Computed values

PBE0-D3(BJ) gives the gas-phase reaction WCp2H2 → WCpH2 + Cp (remark: not checked against measurements; a ground state's spin is unsure) a bond dissociation enthalpy, ΔH_298 of 524.1 kJ mol⁻¹ and a ΔrS(298 K, 1 bar) of 246 J/(mol K).
PBE0-D3(BJ) gives the gas-phase reaction GaMe2Cl → GaMeCl + Me (remark: not checked against measurements) a bond dissociation enthalpy, ΔH_298 of 304.2 kJ mol⁻¹ and a ΔrS(298 K, 1 bar) of 157 J/(mol K).
ωB97M(2)//PBE0-D3(BJ) gives the gas-phase reaction Co(C2Me2)(CO)2(NO) → Co(C2Me2)(CO)(NO) + CO (C2Me2: 2-butyne) (remark: this method missed its lab check; the functionals disagree widely) a bond dissociation enthalpy, ΔH_298 of 120.3 kJ mol⁻¹.
ωB97M(2)//PBE0-D3(BJ) predicts that the gas-phase reaction TiCp2(OtBu)2 → TiCp2(OtBu) + OtBu (remark: not checked against measurements) has a bond dissociation enthalpy, ΔH_298 of 283.4 kJ mol⁻¹.
r2SCAN-D4//PBE0-D3(BJ) predicts that the gas-phase reaction GaCpCl2 → GaCpCl + Cl (remark: not checked against measurements) has a bond dissociation enthalpy, ΔH_298 of 405.9 kJ mol⁻¹.
r2SCAN-D4//PBE0-D3(BJ) gives the gas-phase reaction SiCl2(NH2Me) → SiCl2 + MeNH2 (remark: not checked against measurements) a bond dissociation enthalpy, ΔH_298 of 113.3 kJ mol⁻¹.
PBE0-D3(BJ) gives the gas-phase reaction MoO2Cl2(AsH3) → MoO2Cl2 + AsH3 (remark: this method missed its lab check) a bond dissociation enthalpy, ΔH_298 of 11.7 kJ mol⁻¹ and a ΔrS(298 K, 1 bar) of 126 J/(mol K).
PBE0-D3(BJ) gives the gas-phase reaction La(NCO)3 → La(NCO)2 + NCO (remark: not checked against measurements) a bond dissociation enthalpy, ΔH_298 of 499.5 kJ mol⁻¹ and a ΔrS(298 K, 1 bar) of 159 J/(mol K).
r2SCAN-D4//PBE0-D3(BJ) predicts that the gas-phase reaction TeH(vinyl) → TeH + vinyl (remark: not checked against measurements; spin-orbit coupling is treated only roughly) has a bond dissociation enthalpy, ΔH_298 of 238.3 kJ mol⁻¹.
ωB97M(2)//PBE0-D3(BJ) gives the gas-phase reaction Nb(OiPr)5 → Nb(OiPr)4 + OiPr (remark: not checked against measurements) a bond dissociation enthalpy, ΔH_298 of 399.7 kJ mol⁻¹.
ωB97M(2)//PBE0-D3(BJ) predicts that the gas-phase reaction GeCl2(NCMe) → GeCl2 + MeCN (NCMe: acetonitrile) (remark: not checked against measurements) has a bond dissociation enthalpy, ΔH_298 of 42.6 kJ mol⁻¹.
ωB97M(2)//PBE0-D3(BJ) gives the gas-phase reaction Ga(triaz) → Ga + triaz (triaz: 1,3-diisopropyltriazenido) (remark: not checked against measurements) a bond dissociation enthalpy, ΔH_298 of 341.0 kJ mol⁻¹.
ωB97M(2)//PBE0-D3(BJ) gives the gas-phase reaction SbMe2(SiMe3) → SbMe2 + SiMe3 a bond dissociation enthalpy, ΔH_298 of 257.2 kJ mol⁻¹.
ωB97M-V//PBE0-D3(BJ) predicts that the gas-phase reaction SnH3F → SnH3 + F has a bond dissociation enthalpy, ΔH_298 of 489.4 kJ mol⁻¹, a reaction Gibbs energy, Δ_rG, at T = 298 K and p = 1 bar of 449 kJ mol⁻¹, a reaction Gibbs energy, Δ_rG, at T = 500 K and p = 1 bar of 422 kJ mol⁻¹ and a reaction Gibbs energy, Δ_rG, at T = 700 K and p = 1 bar of 395 kJ mol⁻¹.
r2SCAN-D4//PBE0-D3(BJ) gives the gas-phase reaction FeCpI(CO)2 → FeCpI(CO) + CO (remark: this method missed its lab check; a ground state's spin is unsure) a bond dissociation enthalpy, ΔH_298 of 161.9 kJ mol⁻¹.
CCSD(T)//PBE0-D3(BJ) predicts that the gas-phase reaction Ti(NMe2)4(CO) → Ti(NMe2)4 + CO (remark: not checked against measurements; a ligand is only loosely held) has a bond dissociation enthalpy, ΔH_298 of 8.3 kJ mol⁻¹.
PBE0-D3(BJ) predicts that the gas-phase reaction AlF3(NMe3) → AlF3 + NMe3 (remark: this method missed its lab check) has a bond dissociation enthalpy, ΔH_298 of 187.9 kJ mol⁻¹ and a ΔrS(298 K, 1 bar) of 165 J/(mol K).
r2SCAN-D4//PBE0-D3(BJ) predicts that the gas-phase reaction Hf(NEt2)4 → Hf(NEt2)3 + NEt2 (remark: not checked against measurements) has a bond dissociation enthalpy, ΔH_298 of 360.0 kJ mol⁻¹.
CCSD(T)//PBE0-D3(BJ) gives the gas-phase reaction Si(NC4H8)(OMe)3 → Si(OMe)3 + NC4H8 (NC4H8: pyrrolidino) (remark: not checked against measurements) a bond dissociation enthalpy, ΔH_298 of 428.0 kJ mol⁻¹.
PBE0-D3(BJ) gives the gas-phase reaction ZnCl2(NMe3) → ZnCl2 + NMe3 (remark: not checked against measurements) a bond dissociation enthalpy, ΔH_298 of 99.0 kJ mol⁻¹ and a ΔrS(298 K, 1 bar) of 134 J/(mol K).
CCSD(T)//PBE0-D3(BJ) predicts that the gas-phase reaction LuEt3 → LuEt2 + Et (remark: not checked against measurements) has a bond dissociation enthalpy, ΔH_298 of 273.4 kJ mol⁻¹.
r2SCAN-D4//PBE0-D3(BJ) gives the gas-phase reaction Sc(hfac)3 → Sc(hfac)2 + hfac (hfac: hexafluoroacetylacetonato) (remark: not checked against measurements; the functionals disagree widely; the program warned about an electronic state) a bond dissociation enthalpy, ΔH_298 of 410.2 kJ mol⁻¹.
r2SCAN-D4//PBE0-D3(BJ) gives the gas-phase reaction Mo(OH)4 → Mo(OH)3 + OH (remark: not checked against measurements) a bond dissociation enthalpy, ΔH_298 of 358.1 kJ mol⁻¹.
PBE0-D3(BJ) predicts that the gas-phase reaction GeH2(SMe2) → GeH2 + Me2S (remark: not checked against measurements) has a bond dissociation enthalpy, ΔH_298 of 109.0 kJ mol⁻¹ and a ΔrS(298 K, 1 bar) of 139 J/(mol K).
r2SCAN-D4//PBE0-D3(BJ) predicts that the gas-phase reaction ZnHMe → ZnH + Me (remark: the same calculation in ωB97M-V missed its lab check) has a bond dissociation enthalpy, ΔH_298 of 288.8 kJ mol⁻¹.
r2SCAN-D4//PBE0-D3(BJ) gives the gas-phase reaction Ge(NEtMe)2 → Ge(NEtMe) + NEtMe (remark: not checked against measurements) a bond dissociation enthalpy, ΔH_298 of 264.6 kJ mol⁻¹.
ωB97M(2)//PBE0-D3(BJ) gives the gas-phase reaction Te(tBu)Cl → TeCl + tBu (remark: spin-orbit coupling is treated only roughly) a bond dissociation enthalpy, ΔH_298 of 214.5 kJ mol⁻¹.
PBE0-D3(BJ) gives the gas-phase reaction AlMe2Cl(PH3) → AlMe2Cl + PH3 (remark: this method missed its lab check) a bond dissociation enthalpy, ΔH_298 of 55.7 kJ mol⁻¹ and a ΔrS(298 K, 1 bar) of 140 J/(mol K).
r2SCAN-D4//PBE0-D3(BJ) predicts that the gas-phase reaction HfBr(OMe)3 → HfBr(OMe)2 + OMe (remark: not checked against measurements) has a bond dissociation enthalpy, ΔH_298 of 470.4 kJ mol⁻¹.
PBE0-D3(BJ) predicts that the gas-phase reaction Ge(OH)3 → Ge(OH)2 + OH (remark: not checked against measurements) has a bond dissociation enthalpy, ΔH_298 of 204.0 kJ mol⁻¹ and a ΔrS(298 K, 1 bar) of 126 J/(mol K).
ωB97M(2)//PBE0-D3(BJ) predicts that the gas-phase reaction B(SH)3 → B(SH)2 + SH (remark: not checked against measurements) has a bond dissociation enthalpy, ΔH_298 of 425.8 kJ mol⁻¹.
r2SCAN-D4//PBE0-D3(BJ) predicts that the gas-phase reaction CoCp(CO)(N2) → CoCp(CO) + N2 (remark: this method missed its lab check; a ground state's spin is unsure) has a bond dissociation enthalpy, ΔH_298 of 78.2 kJ mol⁻¹.